Calculated properties

- AgCu9 (Pmmm): EAM (force field) lowest optical phonon frequency at Γ (imaginary shown as negative) 44.83 1/cm
- tetragonal CaPd2Zn2 (I4/mmm): PBEsol lowest optical phonon frequency at Γ (imaginary shown as negative) 50.01 1/cm
- tetragonal Mg4NiCu (P4/mcc): PBEsol lowest optical phonon frequency at Γ (imaginary shown as negative) 74.93 1/cm
- monoclinic MoGaO3 (C2/c): PBEsol (remark: not the ground state) lowest optical phonon frequency at Γ (imaginary shown as negative) 86.55 1/cm
- trigonal LaScNi2Si2 (P-3m1): PBEsol lowest optical phonon frequency at Γ (imaginary shown as negative) 104.1 1/cm
- tetragonal CrTaC2 (P4/mmm): PBEsol lowest optical phonon frequency at Γ (imaginary shown as negative) 174.8 1/cm
- TiVFeCo (F-43m): PBEsol lowest optical phonon frequency at Γ (imaginary shown as negative) 205.7 1/cm
- monoclinic Y2PdGa2 (C2/m): PBEsol lowest optical phonon frequency at Γ (imaginary shown as negative) 71.87 1/cm
- orthorhombic Co5PdNi6 (Cmmm): PBEsol lowest optical phonon frequency at Γ (imaginary shown as negative) 140.4 1/cm
- orthorhombic Pb2CdSSe2 (Imm2): PET-OMat-S (machine-learned potential) lowest optical phonon frequency at Γ (imaginary shown as negative) -31.27 1/cm
- tetragonal Li2RaSiS4 (I-42m): PBEsol lowest optical phonon frequency at Γ (imaginary shown as negative) 79.78 1/cm, relative permittivity εr (electronic contribution, averaged over directions) 4.720, mean long-wavelength refractive index 2.173, ne − no 0.019
- Co3NiCu3 (R3m): EAM (force field) lowest optical phonon frequency at Γ (imaginary shown as negative) 52.07 1/cm
- PtPd3P (C2/m): PBEsol lowest optical phonon frequency at Γ (imaginary shown as negative) 45.51 1/cm
- tetragonal CaScPt2Al (I-4m2): PBEsol lowest optical phonon frequency at Γ (imaginary shown as negative) 91.29 1/cm
- hexagonal LaScCu4 (P6/mmm): PBEsol lowest optical phonon frequency at Γ (imaginary shown as negative) 70.53 1/cm
- PtAg5 (P-62m): PET-OMAD-S (machine-learned potential) lowest optical phonon frequency at Γ (imaginary shown as negative) 73.85 1/cm
- cubic LiScIrSb (F-43m): PET-OMAD-S (machine-learned potential) lowest optical phonon frequency at Γ (imaginary shown as negative) 134.2 1/cm
- hexagonal ordered Hf0.5Zr0.5B2 (P6/mmm): PBEsol lowest optical phonon frequency at Γ (imaginary shown as negative) 186.6 1/cm
- TiNb2Mo3 (P4/mmm): PBEsol lowest optical phonon frequency at Γ (imaginary shown as negative) 64.47 1/cm
- tetragonal BaAuIn2Ge (I4mm): LDA lowest optical phonon frequency at Γ (imaginary shown as negative) 57.76 1/cm
- tetragonal Ni2CuAl3 (P4/mmm): SevenNet-l3i5 (machine-learned potential) lowest optical phonon frequency at Γ (imaginary shown as negative) 105.7 1/cm
- LiSrBi (P4/nmm): PBEsol lowest optical phonon frequency at Γ (imaginary shown as negative) 55.47 1/cm
- FePt4Ni4 (I4/mmm): MACE-MPA-0 (machine-learned potential) lowest optical phonon frequency at Γ (imaginary shown as negative) 86.93 1/cm
- trigonal TaWN (P3m1): PBEsol lowest optical phonon frequency at Γ (imaginary shown as negative) 82.02 1/cm
- monoclinic Pd2NiTe4 (C2/m): PET-OMat-S (machine-learned potential) lowest optical phonon frequency at Γ (imaginary shown as negative) 49.85 1/cm
- tetragonal AgBiF4 (I41md): r2SCAN lowest optical phonon frequency at Γ (imaginary shown as negative) -53.16 1/cm
- Ti2MoNi (P4/mmm): EAM (force field) lowest optical phonon frequency at Γ (imaginary shown as negative) 151.3 1/cm
- tetragonal ordered Mg0.2Zn0.8Pt (P4/mmm): SevenNet-0 (machine-learned potential) lowest optical phonon frequency at Γ (imaginary shown as negative) 34.61 1/cm
- Ag4CuZn5 (P4/mmm): PET-MAD-S 1.6 (machine-learned potential) lowest optical phonon frequency at Γ (imaginary shown as negative) 50.89 1/cm
- trigonal TaMoFe4 (P-3m1): PET-OMat-S (machine-learned potential) lowest optical phonon frequency at Γ (imaginary shown as negative) 82.77 1/cm
- hexagonal BaCa3Pd (P63/mmc): PET-MAD-S 1.6 (machine-learned potential) lowest optical phonon frequency at Γ (imaginary shown as negative) 11.36 1/cm
- hexagonal Y3PtAl3Ge2 (P-62m): PBEsol lowest optical phonon frequency at Γ (imaginary shown as negative) 94.92 1/cm